Calculated properties

When Ga2Mo(0001) surface (P6222) is calculated with r²SCAN (remark: perhaps lowered by a distortion), the surface energy is 1.3 J/m2.
When the hydrogen interstitial (H(i)) in PdSSi (Pca21) is calculated with a hydrogen-like model (on r2SCAN+rVV10's band mass) (remark: a hydrogen-like estimate), the defect's donor level, below the conduction-band bottom is 0.01 eV and the defect's deepest level, from the nearer band edge is 0.01 eV.
When O8Sn6Ti (F-43m) is calculated with r²SCAN, the volume is 20 Å³/atom.
We ran r²SCAN on Ta48CrSi15 (P1) and found that its formation energy is -0.4 eV/atom.
We ran TASK on LaN7W2Y2 (Cmc21) and found that its theoretical excess of the least direct gap over the band gap in TASK is 0.23 eV.
When Cs2H2SSe(101) surface (P42/m) is calculated with r2SCAN+rVV10, the surface energy is 0.2 J/m2.
When S15SrTeZn15 (Pmn21) is calculated with r2SCANh, the theoretical band gap is 3.2 eV.
We ran r2SCAN+rVV10 on OsNb3Mo2Te8 (P1) and found that its density is 7.55 g/cm³, its energy above competing phases is 80 meV/atom, its cohesive energy is 4.70 eV/atom and its states at Fermi level is 0.30 per eV per atom.
We ran r2SCAN+D4 on Po3Zr (P21/m) and found that its net magnetic moment is 0.0 μB/atom.
We ran r2SCAN+rVV10 on Ba2S2SiTe2 (P21/m) and found that its electrons' least distance to the next band, among the states near their edge is 0.33 eV, its electron mass in the lightest direction is 0.28 mₑ, its electron mass in the heaviest direction is 1.92 mₑ, its distance from the electrons' edge to the other spin's is 0.00 eV, its electrons' distance to the next band at their edge is 0.51 eV and its holes' least distance to the next band, among the states near their edge is 0.39 eV.
When OsSSb (P21/c) is calculated with r2SCAN+rVV10, the formation energy is -0.3 eV/atom.
We ran r²SCAN on NaCuO (I4/mmm) and found that its formation energy is -1.1 eV/atom.
We ran r²SCAN on N2O2ReSiZn (P-4m2) and found that its net magnetic moment is 0.0 μB/atom.
We ran r2SCAN+rVV10 on AsGa2O8V (P3221) and found that its bulk modulus is 30 GPa.
When Mn3N(010) surface (Cmmm) (slab: large) is calculated with r²SCAN, the adsorption energy of C by r2SCAN is 1.40 eV, the adsorption energy of O by r2SCAN is -1.09 eV and the adsorption energy of C less that of O by r2SCAN is 2.48 eV.
We ran r²SCAN on B2CPa (Pmma) and found that its shear modulus is 164 GPa and its Young's modulus is 394 GPa.
When Cu23O12 (P-1) is calculated with r²SCAN, the theoretical band gap is 0.0 eV.
When Ga2O5Ti (Pnma) is calculated with r²SCAN, the density is 4.54 g/cm³, the energy above competing phases is 105 meV/atom and the cohesive energy is 5.49 eV/atom.
When a (001)-oriented surface of lanthanum oxybromide (LaOBr) (I4/mmm) is calculated with r²SCAN, the surface energy is 0.0 J/m2.
When GaOTi2(10-12) surface (P63/mmc) is calculated with r²SCAN, the work function is 3.5 eV.
When CsFO3Te (P21/c) is calculated with an optimally tuned hybrid (PBE-based), the tuned share of exact exchange at short range is 28.1 % and the spread of the Wannier function that it's tuned on is 0.94 Å².
When WCo3Ge4 (R3) is calculated with r²SCAN, the density is 10.11 g/cm³, the energy above competing phases is 181 meV/atom, the cohesive energy is 4.61 eV/atom and the states at Fermi level is 0.42 per eV per atom.
We ran r2SCAN+U on CeCs2F6Li (Fm-3m) (remark: the magnetic order is undecided) and found that its net magnetic moment is 0.1 μB/atom.
When AgCsF12H8N2Zn4(010) surface (Pm) is calculated with r²SCAN, the surface energy is 0.4 J/m2.